Simulation summary

## trigonal GaYScN$_{3}$ (P3m1, No. 156), fixed ScInGaN$_{3}$ cell
GGA-PBEsol results
lowest optical phonon at the zone centre (negative if imaginary): 112.7 cm⁻¹
mean electronic relative permittivity: 9.844
long-wavelength refractive index (mean over directions): 3.138

## CaRu2TiO6 (R32)
MACE-MPA-0 (machine-learned potential) results
lowest optical phonon at the zone centre (negative if imaginary): -299.6 cm⁻¹

## O1-NiO$_{2}$ (P-3m1, No. 164)
LDA results
lowest optical phonon at the zone centre (negative if imaginary): 513.1 cm⁻¹

## rock-salt InSb (Fm-3m, No. 225), +1% strain along the [111] axis, no transverse cell relaxation
PET-MAD-S 1.6 (machine-learned potential) results
lowest optical phonon at the zone centre (negative if imaginary): 94.55 cm⁻¹

## GaAlS3 (R32)
LDA results
lowest optical phonon at the zone centre (negative if imaginary): 102.6 cm⁻¹

## beta-AlCo, under biaxial strain of +1% in the (110) plane, other dimensions fixed
r²SCAN results
lowest optical phonon at the zone centre (negative if imaginary): 329.1 cm⁻¹

## cubic Ag2O (Pn-3m), +1.6% biaxial strain in the (001) plane
r²SCAN results
lowest optical phonon at the zone centre (negative if imaginary): 42.59 cm⁻¹

## rhombohedral InScO$_{3}$ (R3c, No. 161), (10-10) biaxial strain, ε = +0.5%
GGA-PBEsol results
lowest optical phonon at the zone centre (negative if imaginary): 137.9 cm⁻¹

## monoclinic Al$_{2}$Sc$_{5}$P$_{7}$ (C2/m, No. 12)
SevenNet-l3i5 (machine-learned potential) results
lowest optical phonon at the zone centre (negative if imaginary): -25.71 cm⁻¹

## tetragonal CdTi$_{2}$ (I4/mmm, No. 139)
MACE-MPA-0 (machine-learned potential) results
lowest optical phonon at the zone centre (negative if imaginary): 106.2 cm⁻¹

## orthorhombic GeSiO$_{4}$ (Cmmm, No. 65)
GGA-PBEsol results
lowest optical phonon at the zone centre (negative if imaginary): 181.5 cm⁻¹
mean electronic relative permittivity: 3.886

## tetragonal SnCuP$_{2}$ (I-42d, No. 122)
GGA-PBE results
lowest optical phonon at the zone centre (negative if imaginary): 86.69 cm⁻¹

## cubic GaAuLi$_{2}$ (F-43m, No. 216)
GGA-PBE results
lowest optical phonon at the zone centre (negative if imaginary): 125.0 cm⁻¹

## tetragonal WVO$_{5}$ (I4mm, No. 107)
PET-OMat-S (machine-learned potential) results
lowest optical phonon at the zone centre (negative if imaginary): -552.2 cm⁻¹

## Hf2W2CN3 (P-6m2)
PET-OMat-S (machine-learned potential) results
lowest optical phonon at the zone centre (negative if imaginary): 75.56 cm⁻¹

## Sc5AlN6 (Cm)
GGA-PBEsol results
lowest optical phonon at the zone centre (negative if imaginary): 137.1 cm⁻¹

## cubic Zr$_{3}$HfS$_{8}$ (P-43m, No. 215)
SevenNet-0+D3(BJ) (machine-learned potential) results
lowest optical phonon at the zone centre (negative if imaginary): 74.55 cm⁻¹

## cubic BiTe (Fm-3m, No. 225), (110) biaxial strain, ε = +1.5%
GFN1-xTB (tight binding) results
lowest optical phonon at the zone centre (negative if imaginary): 151.9 cm⁻¹

## tetragonal In$_{2}$PAs (P-4m2, No. 115)
GFN1-xTB (tight binding) results
lowest optical phonon at the zone centre (negative if imaginary): 33.29 cm⁻¹

## rhombohedral HgBeS$_{2}$ (R3m, No. 160)
MACE-MPA-0 (machine-learned potential) results
lowest optical phonon at the zone centre (negative if imaginary): 67.01 cm⁻¹

## Ti3MoAl8 (Imm2)
EAM (force field) results
lowest optical phonon at the zone centre (negative if imaginary): 64.73 cm⁻¹

## AuReO4 (I41/a)
r²SCAN results
remark: doubtful: it relaxed to a cell whose proportions differ from the given one's by over 8%
lowest optical phonon at the zone centre (negative if imaginary): 32.45 cm⁻¹

## rhombohedral MoAsBr (R3m, No. 160), pressurized to 0.5 GPa
LDA results
lowest optical phonon at the zone centre (negative if imaginary): 149.6 cm⁻¹

## Hf2N2S (P63/mmc), -4.5% biaxial strain in the (0001) plane
GGA-PBEsol results
lowest optical phonon at the zone centre (negative if imaginary): 56.38 cm⁻¹